Computed values

Within HISS, a Cu atom occupying a Co lattice site (site 2 of 2) in Fe3Co4 (space group R-3m, #166) (1 of 16 replaced) is found to have a density of states within about 0.4 eV of the Fermi energy of 0.198 states/eV per atom, a near-E_F spin polarization of -9.70 %, a total magnetization of the cell of 63.72 μB and a maximum spin magnetic moment on a single atom of 3.346 μB.
A Hg atom occupying a Zn lattice site in CaAu2AgZn2 (space group P-3m1, #164) (1 of 12 replaced) was studied in r2SCAN+D3(BJ)-ATM, where its density of states within about 0.4 eV of the Fermi energy equals 0.342 states/eV per atom.